Calculated properties

## C₈H₁₁N₄NaO₈ in #2
HSE06 results
theoretical band gap E_g: 3.89 eV

## Sc₆AsP₅ in #12
r²SCAN results
theoretical band gap E_g: 0.00 eV

## Y6Bi5Sb in C2/m
HSE06 results
theoretical band gap E_g: 0.00 eV

## MnNa₃F₇ in #8
HSE06 results
theoretical band gap E_g: 3.43 eV

## silicon ditelluride in #14
HSE06 results
theoretical band gap E_g: 1.35 eV

## V2CoIrSi2 in Pm
HSE06 results
theoretical band gap E_g: 1.13 eV

## InCo₄Ho₇Ge₁₂ in #83
r²SCAN results
remark: 4f levels left out
theoretical band gap E_g: 0.00 eV

## NaKCsAs in #164
HSE06 results
theoretical band gap E_g: 0.90 eV

## HgAg₂GeSe₃S in #8
r2SCAN+rVV10 results
theoretical band gap E_g: 0.30 eV

## Sr2FeZrO6 in P4/mmm
HSE06 results
theoretical band gap E_g: 0.00 eV

## C12H15Cl2NO4 in P-1
HSE06 results
theoretical band gap E_g: 4.84 eV

## Zr₃C₂ in #164
r²SCAN results
theoretical band gap E_g: 0.00 eV

## HfGaRbBr₆ in #163
r2SCAN+rVV10 results
theoretical band gap E_g: 2.93 eV

## MnSeS in #12
r2SCAN+rVV10 results
theoretical band gap E_g: 0.00 eV

## AuSe₂H in #12
r2SCAN+rVV10 results
theoretical band gap E_g: 0.00 eV

## U₂AuK₂Se₆ in #12
r2SCAN+rVV10 results
theoretical band gap E_g: 0.31 eV